[PBEsol] In2AgAu9 (P4/mmm, tetragonal), V_Au (q = 0) defect (site 3 of 4), 24-site supercell: density of states within about 0.4 eV of the Fermi level = 0.312 states/eV per atom